First-principles data

Mn3NiIr12 (P4/mmm) / r2SCAN / total DOS at the Fermi energy calculated with SOC 0.89 per eV per atom / cohesive energy Ec including the spin-orbit interaction 5.85 eV per atom
Ti3CBi (No. 63) / r2SCAN / total DOS at the Fermi energy calculated with SOC 0.58 per eV per atom
MgIr2B2 (No. 70) / r2SCAN / total DOS at the Fermi energy calculated with SOC 0.09 per eV per atom / cohesive energy Ec including the spin-orbit interaction 5.85 eV per atom
MoSb2S (No. 12) / r2SCAN / total DOS at the Fermi energy calculated with SOC 0.16 per eV per atom
Ag3IrBr8 (R-3m) / r2SCAN+rVV10 / total DOS at the Fermi energy calculated with SOC 0.86 per eV per atom
AlB2-type uranium disilicide / r2SCAN / total DOS at the Fermi energy calculated with SOC 0.69 per eV per atom
TlPu2O2 (I4/mmm) / r2SCAN / total DOS at the Fermi energy calculated with SOC 0.82 per eV per atom
VPd3Pt2 (Cmmm) / r2SCAN / total DOS at the Fermi energy calculated with SOC 0.96 per eV per atom
HfNbTe4 (No. 164) / r2SCAN+rVV10 / total DOS at the Fermi energy calculated with SOC 0.40 per eV per atom
HfNiRuGa (F-43m) / r2SCAN / total DOS at the Fermi energy calculated with SOC 0.58 per eV per atom
Y2Pt2Ga (C2/c) / r2SCAN / total DOS at the Fermi energy calculated with SOC 0.60 per eV per atom
Ag2MnTe3 (No. 15) / r2SCAN+rVV10 / total DOS at the Fermi energy calculated with SOC 0.32 per eV per atom
Pd3Pt2Ag3 (No. 71) / r2SCAN / total DOS at the Fermi energy calculated with SOC 0.71 per eV per atom
ScZrBi (No. 139) / r2SCAN / total DOS at the Fermi energy calculated with SOC 1.07 per eV per atom
Mg2Ni3Sn2 (No. 160) / r2SCAN / total DOS at the Fermi energy calculated with SOC 0.50 per eV per atom
Ir2AlB2 (No. 139) / r2SCAN / total DOS at the Fermi energy calculated with SOC 0.41 per eV per atom / cohesive energy Ec including the spin-orbit interaction 6.20 eV per atom